First-principles data

crystal	system	functional	remark	ground-state partial charge on Mo from Bader analysis [e]	Bader charge of Mo with the core hole (hole charge included) [e]
clean Mo(110) surface	surface Mo atom (bonded to 10 Mo, and to O of the adsorbate; 0.1 Å above the adsorbate-free surface's top heavy atom) beside intact adsorbed H2O, coverage 0.89 per nm²	r2SCAN on r2SCAN+rVV10 geometries	at best metastable, as a reacted form is lower	0.17	-0.26